First-principles data

CH3CH2I* dissociation to C2H5* + I* on CO/Ir(111) with 7.8 CO species/nm² (slab area 1.03 × 10⁻¹⁴ cm² per cell) was studied in RPBE//rev-vdW-DF2 (remark: the layer rearranges into a higher form than its reference, and a lower one may exist; the barrier may be too high, as the path starts above the reactants' lowest state; further bonds break past the saddle; the reactant is unbound in this method, so this means little), where its activation energy from the adsorbed reactant equals 1.42 eV.
Within optB88-vdW//rev-vdW-DF2, the reaction CHCHCHCCHCH* → CHCHCCHCCH* + H* on Rh(100) (remark: the same calculation in rev-vdW-DF2 missed its lab check) is found to have an activation energy from the adsorbed reactant of 0.70 eV.
the conversion of Al(N(CH3)2)F(ad) to AlF(ad) + N(CH3)2(ad) on the mixed Al/Ru termination of RuAl(110) was studied in optB88-vdW//rev-vdW-DF2 (remark: the same calculation in rev-vdW-DF2 missed its lab check), where its activation energy from the adsorbed reactant equals 0.48 eV.
the reaction Ru(cymene)(tmm)* → Ru(CH2C(CH)CH2)(cymene)* + H* on Ru(0001) precovered with 7.5 O per nm² (1.59 nm² cell, cymene: p-cymene, tmm: trimethylenemethane) was studied in rev-vdW-DF2 (remark: this method missed its lab check on clean surfaces' barriers), where its activation energy from the adsorbed reactant equals 0.51 eV.
Within r²SCAN+rVV10//rev-vdW-DF2, the reaction H2O2* → 2 OH* on Mo(110) precovered with 8.9 Cl per nm² (1.12 nm² cell) (remark: the same calculation in rev-vdW-DF2 missed its lab check on clean surfaces' barriers; an adsorbed state may be short-lived; only a state on top of the layer, and a chemisorbed one may have been missed; the barrier may be too high, as the path starts above the reactants' lowest state; the layer rearranges into a higher form than its reference, and a lower one may exist; the saddle is mainly another motion than the bond's breaking) is found to have an activation energy from the adsorbed reactant of 0.89 eV.